| Formula | Symmetry | Case | Method | Remark | Result |
|---|---|---|---|---|---|
| CoSi2 | Fm-3m, cubic | freestanding (110) thin film (t = 0.75 nm), 4 atomic layers thick, top surface covered by an ordered oxygen overlayer at 5 atoms nm⁻², T = 300 K, current ∥ [001] | r2SCAN | not checked against measurements | width-normalised ballistic conductance for a chemical potential shift of -0.2 eV 6.70 G₀/nm; width-normalised ballistic conductance for a chemical potential shift of -0.1 eV 6.31 G₀/nm; width-normalised ballistic conductance for a chemical potential shift of +0.1 eV 4.52 G₀/nm; width-normalised ballistic conductance for a chemical potential shift of +0.2 eV 4.36 G₀/nm |
| amorphous In-Zn oxide (In:Zn = 1:1) | - | O atom (neighbours Zn at 2.00 Å (which has 4 O), Zn at 2.02 Å (4 O), Zn at 2.09 Å (4 O), In at 2.20 Å (6 O); 3.44 Å from the defect) at an O vacancy (charge 0; the missing O was bonded to 1 In and 3 Zn; nearest metals In at 1.7 Å, Zn at 1.7 Å, Zn at 1.7 Å, Zn at 2.6 Å and Zn at 3.3 Å) | r2SCAN | not checked against measurements; a learned potential made the glass; with the core hole its sign may differ | O 1s binding energy shift in the initial-state approximation, relative to the O mean in the pristine film 0.17 eV; defect-induced initial-state shift in the O 1s binding energy of the same atom 0.69 eV |
| w-BN with a 180° domain wall on (31-40) | - | kinked IDB*, kink spacing 3½ cells, migrating by kink motion, -4% biaxial strain perpendicular to the polar axis | PBEsol | not checked against measurements; the path didn't fully converge | domain-wall migration barrier per unit area 512.3 mJ/m² |
| amorphous InGaZnO_x (In/Ga/Zn molar ratio 2/1/1) | - | O atom (bonded to 3 In and 1 Ga; 3.07 Å from the defect) at interstitial H (charge -1; as a hydroxyl; nearest metals In at 2.7 Å, In at 2.8 Å, In at 2.9 Å, Ga at 2.9 Å and Ga at 2.9 Å) | r2SCAN | such values missed their lab check; a learned potential made the glass; metals trap two of the electrons, and in HSE06 such forms are almost never as stable as charge +1; includes a lasting rearrangement of the glass | C_Q(¹⁷O) -1.91 MHz; ηQ 0.77 |
| uncovered (0001) face of ruthenium | - | C atom (bonded to H, O and C, and to Ru of the surface) of intact adsorbed benzaldehyde, adsorbed at a surface density of 0.99 × 10¹⁴ per cm² | PBEsol ΔSCF on r2SCAN+rVV10 geometries | not checked against measurements | core-level C 1s binding-energy shift (relative to C bonded to H, O and C in gaseous benzaldehyde, after adding the adsorbate-free surface's work function) -2.65 eV |
| a-HfO2 (6.7 OH/nm²) | - | reaction O-H* + HfCp(OMe)3 → O-Hf(OMe)3* + CpH (HfCp(OMe)3 = (cyclopentadienyl)trimethoxohafnium), supercell area 1.19 nm², p_gas = 10 Pa | transition-state theory on HSE06-D3(BJ)//r2SCAN+rVV10 | r2SCAN+rVV10 missed its lab check on sticking probabilities; one patch of a glass that a learned potential made; with estimated vibrations | log k (base 10, k in s⁻¹) for the surface reaction from the adsorbed state at 250 °C 3.2 |
| rock-salt ZrN | Fm-3m, cubic | H diffusing interstitially, path: the lowest for long-range travel | PBEsol | not checked against measurements | migration barrier 1.33 eV; migration volume (positive if pressure raises the barrier) 1.8 Å³; rate of change of the diffusion barrier with equibiaxial tensile strain in the (001) plane, lowest value over orientations -127 meV/%; dE_m/dε for in-plane biaxial strain, (001) plane (ε > 0 in tension, max. over orientations) -9 meV/%; minimum strain derivative of the migration barrier over orientations, uniaxial stress along [100] (tensile strain positive) -53 meV/%; max. dE_m/dε over orientations (uniaxial stress ∥ [100], tensile ε > 0) 46 meV/% |
| polar dissociation of an isolated SiH(NH2) molecule to SiH⁺ and NH2⁻ by electron impact | - | - | ωB97M-V//ωB97X-D3(BJ) | not checked against measurements | thermochemical threshold at 0 K 11.64 eV |
| polar dissociation of an isolated Co(CO)2(NO)(N2) molecule to Co(CO)2(N2)⁺ and NO⁻ by electron impact | - | - | r2SCAN-D4//ωB97X-D3(BJ) | not checked against measurements | thermochemical threshold at 0 K 9.62 eV |
| reaction B2* → 2 B* on Si-terminated C54-TiSi2(111) | - | - | rev-vdW-DF2 | not checked against measurements; the surface itself rearranges | ΔrE for separately adsorbed species 0.24 eV |
| clean (110) facet of W | - | full inhibitor layer of bis(dimethylamino)dimethylsilane (bound by SiMe2(NMe2)2 → SiC4H12N* + C2H6N*), inhibitor coverage 1.3 nm⁻² (molecules), 1.48 nm² cell | r2SCAN+rVV10 | - | Φ 3.09 eV |
| alpha-Al2O3 | R-3c | C on Al's site next to F on O's site, charge +2, C1 symmetry, local vibrational mode: the highest of 3 | r2SCAN | its lab check passed, but had no case like this | harm. freq. 1409 cm^-1; vibrational frequency in the harmonic approximation with the defect's C labelled as ¹³C rather than ¹²C 1368 cm^-1 |